{"formula": "an O vacancy in amorphous Ga2O3", "case": "180-atom sample no. 7", "xc": "HSE06 (relaxed in HSE06) + transition-state theory with r2SCAN prefactors", "remark": "a learned potential made the glass; not checked against measurements; corrected for the glass's own relaxation", "log10 of the defect's diffusivity in cm²/s (charge +2, at 100 °C)": -21.9, "log10 of the defect's diffusivity in cm²/s (charge +2, at 200 °C)": -17.4, "log10 of the defect's diffusivity in cm²/s (charge +2, at 300 °C)": -14.6, "log10 of the defect's diffusivity in cm²/s (charge +2, at 400 °C)": -12.6}
{"formula": "interstitial H in amorphous In-Ga-Zn oxide (In:Ga:Zn = 1:1:2)", "case": "162-atom sample no. 4", "xc": "DD-PBE0 + transition-state theory with r2SCAN prefactors", "remark": "a learned potential made the glass; the activation energy is too high, to judge by measurements", "log10 of the defect's diffusivity in cm²/s (at 400 °C, Fermi level at the conduction band minimum, with trapping at charge -1)": -12.8}
{"formula": "H interstitial defect in a low-density amorphous InGaZnO4 network (4.75 g cm⁻³)", "case": "averaged over samples", "xc": "r2SCAN + transition-state theory", "remark": "a learned potential made the glass; the activation energy is too high, to judge by measurements", "log10 of the defect's diffusivity in cm²/s (at 100 °C, Fermi level at the conduction band minimum, with trapping at charge -1)": -21.0, "log10 of the defect's diffusivity in cm²/s (at 200 °C, Fermi level at the conduction band minimum, with trapping at charge -1)": -16.9, "log10 of the defect's diffusivity in cm²/s (at 300 °C, Fermi level at the conduction band minimum, with trapping at charge -1)": -14.2, "log10 of the defect's diffusivity in cm²/s (at 400 °C, Fermi level at the conduction band minimum, with trapping at charge -1)": -12.3}
{"formula": "V_O in amorphous Ga-Zn-O (Ga:Zn = 1:5 at. ratio)", "case": "150-atom model no. 1", "xc": "HSE06 (relaxed in HSE06) + transition-state theory with r2SCAN prefactors", "remark": "a learned potential made the glass; not checked against measurements; the highest saddle's energy is only estimated", "log10 of the defect's diffusivity in cm²/s (at 100 °C, Fermi level at the conduction band minimum, with trapping at charge 0)": -21.5, "log10 of the defect's diffusivity in cm²/s (at 200 °C, Fermi level at the conduction band minimum, with trapping at charge 0)": -17.3, "log10 of the defect's diffusivity in cm²/s (at 300 °C, Fermi level at the conduction band minimum, with trapping at charge 0)": -14.6, "log10 of the defect's diffusivity in cm²/s (at 400 °C, Fermi level at the conduction band minimum, with trapping at charge 0)": -12.7}
{"formula": "V_O in amorphous In-Zn-O (In:Zn = 1:5 at. ratio)", "case": "150-atom model no. 3", "xc": "DD-PBE0 + transition-state theory with r2SCAN prefactors", "remark": "a learned potential made the glass; not checked against measurements; corrected for the glass's own relaxation; a lower path may be missing", "log10 of the defect's diffusivity in cm²/s (charge +2, at 100 °C)": -17.3, "log10 of the defect's diffusivity in cm²/s (charge +2, at 200 °C)": -13.9, "log10 of the defect's diffusivity in cm²/s (charge +2, at 300 °C)": -11.8, "log10 of the defect's diffusivity in cm²/s (charge +2, at 400 °C)": -10.3}
{"formula": "interstitial H in amorphous In-Ga-Zn oxide (In:Ga:Zn = 2:1:3)", "case": "162-atom sample no. 7", "xc": "r2SCAN + transition-state theory", "remark": "a learned potential made the glass; the activation energy is too high, to judge by measurements", "log10 of the defect's diffusivity in cm²/s (at 100 °C, Fermi level at the conduction band minimum, with trapping at charge -1)": -17.7, "log10 of the defect's diffusivity in cm²/s (at 200 °C, Fermi level at the conduction band minimum, with trapping at charge -1)": -14.3, "log10 of the defect's diffusivity in cm²/s (at 300 °C, Fermi level at the conduction band minimum, with trapping at charge -1)": -12.1, "log10 of the defect's diffusivity in cm²/s (at 400 °C, Fermi level at the conduction band minimum, with trapping at charge -1)": -10.5}
{"formula": "oxygen vacancy in amorphous In2O3", "case": "averaged over samples", "xc": "r2SCAN + transition-state theory", "remark": "a learned potential made the glass; not checked against measurements", "log10 of the defect's diffusivity in cm²/s (charge +2, at 100 °C)": -16.1, "log10 of the defect's diffusivity in cm²/s (charge +2, at 200 °C)": -13.0, "log10 of the defect's diffusivity in cm²/s (charge +2, at 300 °C)": -11.0, "log10 of the defect's diffusivity in cm²/s (charge +2, at 400 °C)": -9.6}
{"formula": "V_O in amorphous In-Zn-O (In:Zn = 1:1 at. ratio)", "case": "162-atom model no. 1", "xc": "HISS + transition-state theory with r2SCAN prefactors", "remark": "a learned potential made the glass; not checked against measurements; corrected for the glass's own relaxation", "log10 of the defect's diffusivity in cm²/s (at 100 °C, Fermi level at the conduction band minimum, with trapping at charge 0)": -18.5, "log10 of the defect's diffusivity in cm²/s (at 200 °C, Fermi level at the conduction band minimum, with trapping at charge 0)": -14.7, "log10 of the defect's diffusivity in cm²/s (at 300 °C, Fermi level at the conduction band minimum, with trapping at charge 0)": -12.3, "log10 of the defect's diffusivity in cm²/s (at 400 °C, Fermi level at the conduction band minimum, with trapping at charge 0)": -10.6}
{"formula": "V_O in amorphous In-Ga-O (In:Ga = 1:1 at. ratio)", "case": "180-atom model no. 7", "xc": "HSE06 (relaxed in HSE06) + transition-state theory with r2SCAN prefactors", "remark": "a learned potential made the glass; not checked against measurements; corrected for the glass's own relaxation", "log10 of the defect's diffusivity in cm²/s (at 100 °C, Fermi level at the conduction band minimum, with trapping at charge 0)": -19.6, "log10 of the defect's diffusivity in cm²/s (at 200 °C, Fermi level at the conduction band minimum, with trapping at charge 0)": -16.1, "log10 of the defect's diffusivity in cm²/s (at 300 °C, Fermi level at the conduction band minimum, with trapping at charge 0)": -13.8, "log10 of the defect's diffusivity in cm²/s (at 400 °C, Fermi level at the conduction band minimum, with trapping at charge 0)": -12.2}
{"formula": "V_O in amorphous Ga-Zn-O (Ga:Zn = 5:1 at. ratio)", "case": "174-atom model no. 4", "xc": "HISS + transition-state theory with r2SCAN prefactors", "remark": "a learned potential made the glass; not checked against measurements", "log10 of the defect's diffusivity in cm²/s (charge +2, at 100 °C)": -20.2, "log10 of the defect's diffusivity in cm²/s (charge +2, at 200 °C)": -16.1, "log10 of the defect's diffusivity in cm²/s (charge +2, at 300 °C)": -13.5, "log10 of the defect's diffusivity in cm²/s (charge +2, at 400 °C)": -11.7}
{"formula": "oxygen vacancy in 3:1:2 amorphous In-Ga-Zn oxide (In:Ga:Zn cation ratio)", "case": "168-atom model no. 1", "xc": "HSE06 (relaxed in HSE06) + transition-state theory with r2SCAN prefactors", "remark": "a learned potential made the glass; not checked against measurements; corrected for the glass's own relaxation", "log10 of the defect's diffusivity in cm²/s (charge +2, at 100 °C)": -19.2, "log10 of the defect's diffusivity in cm²/s (charge +2, at 200 °C)": -15.4, "log10 of the defect's diffusivity in cm²/s (charge +2, at 300 °C)": -12.9, "log10 of the defect's diffusivity in cm²/s (charge +2, at 400 °C)": -11.1}
{"formula": "an O vacancy in amorphous In-Ga-Zn oxide (In:Ga:Zn = 2:3:1)", "case": "174-atom sample no. 6", "xc": "r2SCAN + transition-state theory", "remark": "a learned potential made the glass; not checked against measurements; a lower path may be missing", "log10 of the defect's diffusivity in cm²/s (at 100 °C, Fermi level at the conduction band minimum, with trapping at charge 0)": -27.2, "log10 of the defect's diffusivity in cm²/s (at 200 °C, Fermi level at the conduction band minimum, with trapping at charge 0)": -21.6, "log10 of the defect's diffusivity in cm²/s (at 300 °C, Fermi level at the conduction band minimum, with trapping at charge 0)": -18.0, "log10 of the defect's diffusivity in cm²/s (at 400 °C, Fermi level at the conduction band minimum, with trapping at charge 0)": -15.4}
{"formula": "H at an interstitial site in amorphous Ga-Zn oxide (Ga:Zn = 2:1 at. ratio)", "case": "168-atom model no. 1", "xc": "HSE06 (relaxed in HSE06) + transition-state theory with r2SCAN prefactors", "remark": "a learned potential made the glass; the activation energy is too high, to judge by measurements", "log10 of the defect's diffusivity in cm²/s (at 100 °C, Fermi level at the conduction band minimum, with trapping at charge -1)": -16.8, "log10 of the defect's diffusivity in cm²/s (at 200 °C, Fermi level at the conduction band minimum, with trapping at charge -1)": -13.4, "log10 of the defect's diffusivity in cm²/s (at 300 °C, Fermi level at the conduction band minimum, with trapping at charge -1)": -11.3, "log10 of the defect's diffusivity in cm²/s (at 400 °C, Fermi level at the conduction band minimum, with trapping at charge -1)": -9.8}
{"formula": "interstitial H in amorphous In-Ga-Zn oxide (In:Ga:Zn = 4:2:3)", "case": "168-atom sample no. 3", "xc": "HSE06 + transition-state theory with r2SCAN prefactors", "remark": "a learned potential made the glass; the activation energy is too high, to judge by measurements; corrected for the glass's own relaxation", "log10 of the defect's diffusivity in cm²/s (charge +1, at 100 °C)": -18.6, "log10 of the defect's diffusivity in cm²/s (charge +1, at 200 °C)": -14.8, "log10 of the defect's diffusivity in cm²/s (charge +1, at 300 °C)": -12.4, "log10 of the defect's diffusivity in cm²/s (charge +1, at 400 °C)": -10.7}
{"formula": "amorphous indium gallium zinc oxide (In:Ga:Zn = 3:1:1 in atomic ratio) with interstitial hydrogen", "case": "168-atom model no. 6", "xc": "r2SCAN + transition-state theory", "remark": "a learned potential made the glass; the activation energy is too high, to judge by measurements", "log10 of the defect's diffusivity in cm²/s (charge +1, at 100 °C)": -22.1, "log10 of the defect's diffusivity in cm²/s (charge +1, at 200 °C)": -17.8, "log10 of the defect's diffusivity in cm²/s (charge +1, at 300 °C)": -15.0, "log10 of the defect's diffusivity in cm²/s (charge +1, at 400 °C)": -13.0}
{"formula": "H at an interstitial site in amorphous In-Ga oxide (In:Ga = 1:5 at. ratio)", "case": "180-atom model no. 1", "xc": "r2SCAN + transition-state theory", "remark": "a learned potential made the glass; the activation energy is too high, to judge by measurements", "log10 of the defect's diffusivity in cm²/s (charge +1, at 100 °C)": -20.3, "log10 of the defect's diffusivity in cm²/s (charge +1, at 200 °C)": -16.3, "log10 of the defect's diffusivity in cm²/s (charge +1, at 300 °C)": -13.7, "log10 of the defect's diffusivity in cm²/s (charge +1, at 400 °C)": -11.9}
{"formula": "H at an interstitial site in amorphous Ga-Zn oxide (Ga:Zn = 1:1 at. ratio)", "case": "162-atom model no. 5", "xc": "HSE06 + transition-state theory with r2SCAN prefactors", "remark": "a learned potential made the glass; the activation energy is too high, to judge by measurements", "log10 of the defect's diffusivity in cm²/s (at 100 °C, Fermi level at the conduction band minimum, with trapping at charge -1)": -15.4, "log10 of the defect's diffusivity in cm²/s (at 200 °C, Fermi level at the conduction band minimum, with trapping at charge -1)": -12.6, "log10 of the defect's diffusivity in cm²/s (at 300 °C, Fermi level at the conduction band minimum, with trapping at charge -1)": -10.8, "log10 of the defect's diffusivity in cm²/s (at 400 °C, Fermi level at the conduction band minimum, with trapping at charge -1)": -9.5}
{"formula": "oxygen vacancy in 2:1:2 amorphous In-Ga-Zn oxide (In:Ga:Zn cation ratio)", "case": "161-atom model no. 5", "xc": "DD-PBE0 + transition-state theory with r2SCAN prefactors", "remark": "a learned potential made the glass; not checked against measurements; corrected for the glass's own relaxation", "log10 of the defect's diffusivity in cm²/s (at 100 °C, Fermi level at the conduction band minimum, with trapping at charge 0)": -22.5, "log10 of the defect's diffusivity in cm²/s (at 200 °C, Fermi level at the conduction band minimum, with trapping at charge 0)": -18.2, "log10 of the defect's diffusivity in cm²/s (at 300 °C, Fermi level at the conduction band minimum, with trapping at charge 0)": -15.5, "log10 of the defect's diffusivity in cm²/s (at 400 °C, Fermi level at the conduction band minimum, with trapping at charge 0)": -13.6}
{"formula": "oxygen vacancy in 1:4:1 amorphous In-Ga-Zn oxide (In:Ga:Zn cation ratio)", "case": "averaged over samples", "xc": "HISS + transition-state theory with r2SCAN prefactors", "remark": "a learned potential made the glass; not checked against measurements", "log10 of the defect's diffusivity in cm²/s (at 100 °C, Fermi level at the conduction band minimum, with trapping at charge 0)": -35.8, "log10 of the defect's diffusivity in cm²/s (at 200 °C, Fermi level at the conduction band minimum, with trapping at charge 0)": -28.5, "log10 of the defect's diffusivity in cm²/s (at 300 °C, Fermi level at the conduction band minimum, with trapping at charge 0)": -23.7, "log10 of the defect's diffusivity in cm²/s (at 400 °C, Fermi level at the conduction band minimum, with trapping at charge 0)": -20.4}
{"formula": "oxygen vacancy in 1:3:6 amorphous In-Ga-Zn oxide (In:Ga:Zn cation ratio)", "case": "averaged over samples", "xc": "r2SCAN + transition-state theory", "remark": "a learned potential made the glass; not checked against measurements", "log10 of the defect's diffusivity in cm²/s (at 100 °C, Fermi level at the conduction band minimum, with trapping at charge 0)": -21.1, "log10 of the defect's diffusivity in cm²/s (at 200 °C, Fermi level at the conduction band minimum, with trapping at charge 0)": -17.0, "log10 of the defect's diffusivity in cm²/s (at 300 °C, Fermi level at the conduction band minimum, with trapping at charge 0)": -14.3, "log10 of the defect's diffusivity in cm²/s (at 400 °C, Fermi level at the conduction band minimum, with trapping at charge 0)": -12.4}
{"formula": "V_O in amorphous In-Zn-O (In:Zn = 2:1 at. ratio)", "case": "168-atom model no. 6", "xc": "r2SCAN + transition-state theory", "remark": "a learned potential made the glass; not checked against measurements", "log10 of the defect's diffusivity in cm²/s (charge +2, at 100 °C)": -13.6, "log10 of the defect's diffusivity in cm²/s (charge +2, at 200 °C)": -10.9, "log10 of the defect's diffusivity in cm²/s (charge +2, at 300 °C)": -9.2, "log10 of the defect's diffusivity in cm²/s (charge +2, at 400 °C)": -8.0}
{"formula": "V_O in amorphous In-Ga-O (In:Ga = 3:1 at. ratio)", "case": "180-atom model no. 3", "xc": "r2SCAN + transition-state theory", "remark": "a learned potential made the glass; not checked against measurements", "log10 of the defect's diffusivity in cm²/s (at 200 °C, Fermi level at the conduction band minimum, with trapping at charge 0)": -14.9, "log10 of the defect's diffusivity in cm²/s (at 300 °C, Fermi level at the conduction band minimum, with trapping at charge 0)": -12.5}
{"formula": "V_O in amorphous In-Zn-O (In:Zn = 1:2 at. ratio)", "case": "156-atom model no. 6", "xc": "HSE06 + transition-state theory with r2SCAN prefactors", "remark": "a learned potential made the glass; not checked against measurements; the highest saddle's energy is only estimated", "log10 of the defect's diffusivity in cm²/s (charge +2, at 100 °C)": -17.7, "log10 of the defect's diffusivity in cm²/s (charge +2, at 200 °C)": -14.0, "log10 of the defect's diffusivity in cm²/s (charge +2, at 300 °C)": -11.7, "log10 of the defect's diffusivity in cm²/s (charge +2, at 400 °C)": -10.2}
{"formula": "H at an interstitial site in amorphous In-Ga oxide (In:Ga = 1:2 at. ratio)", "case": "180-atom model no. 1", "xc": "r2SCAN + transition-state theory", "remark": "a learned potential made the glass; the activation energy is too high, to judge by measurements", "log10 of the defect's diffusivity in cm²/s (charge +1, at 100 °C)": -20.0, "log10 of the defect's diffusivity in cm²/s (charge +1, at 200 °C)": -16.1, "log10 of the defect's diffusivity in cm²/s (charge +1, at 300 °C)": -13.5, "log10 of the defect's diffusivity in cm²/s (charge +1, at 400 °C)": -11.7}
{"formula": "oxygen vacancy in 2:1:1 amorphous In-Ga-Zn oxide (In:Ga:Zn cation ratio)", "case": "171-atom model no. 2", "xc": "HSE06 + transition-state theory with r2SCAN prefactors", "remark": "a learned potential made the glass; not checked against measurements; corrected for the glass's own relaxation", "log10 of the defect's diffusivity in cm²/s (charge +2, at 100 °C)": -16.1, "log10 of the defect's diffusivity in cm²/s (charge +2, at 200 °C)": -13.1, "log10 of the defect's diffusivity in cm²/s (charge +2, at 300 °C)": -11.2, "log10 of the defect's diffusivity in cm²/s (charge +2, at 400 °C)": -9.9}
{"formula": "interstitial H in amorphous In-Ga-Zn oxide (In:Ga:Zn = 1:2:1)", "case": "171-atom sample no. 4", "xc": "HISS + transition-state theory with r2SCAN prefactors", "remark": "a learned potential made the glass; the activation energy is too high, to judge by measurements", "log10 of the defect's diffusivity in cm²/s (charge +1, at 100 °C)": -18.8, "log10 of the defect's diffusivity in cm²/s (charge +1, at 200 °C)": -15.2, "log10 of the defect's diffusivity in cm²/s (charge +1, at 300 °C)": -12.8, "log10 of the defect's diffusivity in cm²/s (charge +1, at 400 °C)": -11.2}
{"formula": "amorphous indium gallium zinc oxide (In:Ga:Zn = 1:1:4 in atomic ratio) with interstitial hydrogen", "case": "156-atom model no. 6", "xc": "DD-PBE0 + transition-state theory with r2SCAN prefactors", "remark": "a learned potential made the glass; the activation energy is too high, to judge by measurements", "log10 of the defect's diffusivity in cm²/s (charge +1, at 100 °C)": -17.4, "log10 of the defect's diffusivity in cm²/s (charge +1, at 200 °C)": -13.9, "log10 of the defect's diffusivity in cm²/s (charge +1, at 300 °C)": -11.6, "log10 of the defect's diffusivity in cm²/s (charge +1, at 400 °C)": -10.0}
{"formula": "amorphous indium gallium zinc oxide (In:Ga:Zn = 3:2:1 in atomic ratio) with interstitial hydrogen", "case": "174-atom model no. 4", "xc": "HSE06 (relaxed in HSE06) + transition-state theory with r2SCAN prefactors", "remark": "a learned potential made the glass; the activation energy is too high, to judge by measurements", "log10 of the defect's diffusivity in cm²/s (charge +1, at 100 °C)": -17.6, "log10 of the defect's diffusivity in cm²/s (charge +1, at 200 °C)": -14.3, "log10 of the defect's diffusivity in cm²/s (charge +1, at 300 °C)": -12.2, "log10 of the defect's diffusivity in cm²/s (charge +1, at 400 °C)": -10.8}
{"formula": "V_O in amorphous In-Zn-O (In:Zn = 1:3 at. ratio)", "case": "averaged over samples", "xc": "HSE06 (relaxed in HSE06) + transition-state theory with r2SCAN prefactors", "remark": "a learned potential made the glass; not checked against measurements", "log10 of the defect's diffusivity in cm²/s (charge +2, at 100 °C)": -18.5, "log10 of the defect's diffusivity in cm²/s (charge +2, at 200 °C)": -14.8, "log10 of the defect's diffusivity in cm²/s (charge +2, at 300 °C)": -12.5, "log10 of the defect's diffusivity in cm²/s (charge +2, at 400 °C)": -10.9}